First-principles data

HSE06 defect energies in mass action gives 4H-SiC, doped with 10^19.2 cm⁻³ Al, grown at 1525 °C with anion share 0.8 a log₁₀ of the hole density in cm⁻³ of 18.01, a base-10 logarithm of the compensating charge per cubic centimeter of 15.33 and a dopant supersaturation of -0.0546 eV.
VASP (PBEsol with hybrid band edges) gives magnesium-doped GaAs with a dopant concentration of 10^18.5 cm⁻³, grown at 850 °C and anion share 0.5 a log₁₀ of the hole density in cm⁻³ of 18.50, an acceptor level measured from the valence-band edge of 0.0203 eV, a log₁₀ solid solubility (cm⁻³) of 18.81 and a dopant supersaturation of -0.134 eV.
Our DFT code (r2SCAN) gives GaSb grown in a hydrogen ambient (10^−3 bar, 675 °C, anion share 0.85) with Zn at a doping level of 10^20.03 cm⁻³ and given a post-growth anneal at 400 °C a log₁₀ of the hole density in cm⁻³ of 20.03, an acceptor level measured from the valence-band edge of 0.0106 eV and a dopant supersaturation of -0.557 eV.
VASP (PBEsol with hybrid band edges) gives zinc-doped GaSe with a dopant concentration of 10^18 cm⁻³, grown at 900 °C and anion share 0.9 a log₁₀ of the hole density in cm⁻³ of 15.43, an acceptor level measured from the valence-band edge of 0.239 eV, a base-10 logarithm of the compensating charge per cubic centimeter of 17.55, a log₁₀ solid solubility (cm⁻³) of 18.24 and a dopant supersaturation of -0.100 eV.
Our DFT code (r2SCAN) gives sodium-doped SnS with a dopant concentration of 10^19.1 cm⁻³, grown at 400 °C and anion share 1 a log₁₀ of the hole density in cm⁻³ of 19.81, an acceptor level measured from the valence-band edge of 0.00141 eV and a dopant supersaturation of -0.278 eV.
VASP (PBEsol with hybrid band edges) predicts that beryllium-doped GaAs with a dopant concentration of 10^19.4 cm⁻³, grown at 800 °C and anion share 0.7 has a log₁₀ of the hole density in cm⁻³ of 19.40, an acceptor level measured from the valence-band edge of 0.0202 eV, a log₁₀ solid solubility (cm⁻³) of 20.27 and a dopant supersaturation of -0.356 eV.
VASP (PBEsol with hybrid band edges) predicts that niobium-doped WSe2 with a dopant concentration of 10^18.3 cm⁻³, grown at 480 °C and anion share 0 has a log₁₀ of the hole density in cm⁻³ of 17.62, an acceptor level measured from the valence-band edge of 0.139 eV and a dopant supersaturation of -0.454 eV.